Simulation summary

1. Na₂Cr₃NbSe₈ (P2/m): r2SCAN electric field gradient Vzz at Na -0.57 ×10²¹ V/m², EFG asymmetry parameter η at the Na site 0.12, modulus of the sodium nuclear quadrupole coupling e²Qq/h 1.43 MHz, highest ν_NQR(Na) 0.716 MHz, electric field gradient Vzz at Nb -2.11 ×10²¹ V/m², EFG asymmetry parameter η at the Nb site 0.87
2. Cs4AgAuAs2 (C2/m): r2SCAN+rVV10 electric field gradient Vzz at As -9.26 ×10²¹ V/m², EFG asymmetry parameter η at the As site 0.52, modulus of the arsenic nuclear quadrupole coupling e²Qq/h 69.6 MHz, highest ν_NQR(As) 36.3 MHz